Simulation summary

PBEsol gives Bi at the Σ11 (332)[1-10] symmetric tilt grain boundary in bcc Mo (one solute atom per 0.93 nm²) (remark: the same calculation in r2SCAN missed its lab check) an energy change on moving the solute from a substitutional site in bulk Mo to the most stable segregation site of -1.40 eV.